monoclinic CsAgCuF6 in C2/c by DFT-r2SCAN -> maximum altermagnetic splitting ΔE_max 0.16 eV, mean altermagnetic spin-splitting energy ⟨ΔE⟩ 0.036 eV, E(lowest non-altermagnetic order) − E(lowest altermagnetic order) 43.9 meV per magnetic atom
monoclinic CdFeVO5 in C2/c by r²SCAN+U -> maximum altermagnetic splitting ΔE_max 0.21 eV, mean altermagnetic spin-splitting energy ⟨ΔE⟩ 0.060 eV, E(lowest non-altermagnetic order) − E(lowest altermagnetic order) 1.1 meV per magnetic atom
srebrodolskite (dicalcium ferrite) by r²SCAN+U -> maximum altermagnetic splitting ΔE_max 0.03 eV, mean altermagnetic spin-splitting energy ⟨ΔE⟩ 0.007 eV, E(lowest non-altermagnetic order) − E(lowest altermagnetic order) 44.4 meV per magnetic atom
FeScO2(OH)2 in Fdd2 by r²SCAN+U -> maximum altermagnetic splitting ΔE_max 0.31 eV, mean altermagnetic spin-splitting energy ⟨ΔE⟩ 0.067 eV, E(lowest non-altermagnetic order) − E(lowest altermagnetic order) 49.5 meV per magnetic atom